DFT results

At the MS2 level, Ni$_{6}$NbSc (Pmm2) shows a net moment of 0.00 μB/atom.

At the HSE06+D3 level, Zn$_{2}$HgMgSe$_{4}$ (I-4) shows a calculated band gap of 2.01 eV.

At the r2SCAN meta-GGA level, Hf$_{3}$MgO (Cmcm) shows an energy of formation of -1.02 eV/atom.

According to r2SCAN meta-GGA, the (1 3 1) surface plane of Zr$_{2}$HfC$_{2}$ (C2/m) has a surface energy of 1.93 J/m2.

At the r2SCAN meta-GGA level, InRu2O6 (P321) shows a volume of 11.0 Å³/atom.

At the r2SCAN meta-GGA level, a neutral tantalum vacancy (VTa) in FeTaSi$_{2}$ (Immm) shows a change of the net moment by a vacancy of 0.10 μB.

According to r2SCAN meta-GGA, Ca2PuRu2 (I4/mmm) has a density of 7.40 g/cm³, an energy above competing phases of 85 meV/atom, a cohesive energy of 4.06 eV/atom and a states at Fermi level of 0.79 per eV per atom.

At the r²SCAN+rVV10 level, the (2 1 1) surface plane of cubic Laves phase Al$_{2}$Sc shows a work function of 3.94 eV.

At the r2SCAN meta-GGA level, RuSi$_{2}$ (Cmce) shows a density of 6.25 g/cm³, an energy above competing phases of -47 meV/atom and a cohesive energy of 5.78 eV/atom.

According to r2SCAN meta-GGA, Sn$_{2}$Mg$_{4}$Ca (R-3m) has an energy of formation of -0.29 eV/atom.

At the r2SCAN meta-GGA level, Y4BSe3 (Cmmm) shows an elongation of the equilibrium shape of 1.04, a flatness of the equilibrium shape of 1.024, a share of the equilibrium shape on its main form of face of 67 %, a mean surface energy of the equilibrium shape of 0.72 J/m², a formation energy of a 5 nm particle of -1.550 eV per atom and a sphericity of the equilibrium shape of 0.81.

At the r2SCAN meta-GGA level, ZrGd$_{2}$O$_{5}$ (Cmcm) shows an elongation of the equilibrium shape of 1.07, a flatness of the equilibrium shape of 1.281, a share of the equilibrium shape on its main form of face of 47 %, a mean surface energy of the equilibrium shape of 0.94 J/m², a formation energy of a 5 nm particle of -3.574 eV per atom and a sphericity of the equilibrium shape of 0.87.